Calculated properties

P_Ru substitution at the Σ3 (111)[1-10] STGB in CsCl-type RuAl, areal solute density 1.62 atoms/nm² / r²SCAN (remark: not checked against measurements) / segregation energy relative to the equivalent site in bulk RuAl (negative if bound), most stable site: -1.79 eV